Calculations on trigonal Fe8 In1 Nb3 [P3m1] with r²SCAN yield a net moment of 1.4 μB/atom.

With r²SCAN, we obtain for La2Ir3Al9 [Cmcm] an elastic constant (C44) of 87.0 GPa, an elastic constant (C55) of 91.3 GPa and an elastic constant (C66) of 77.2 GPa.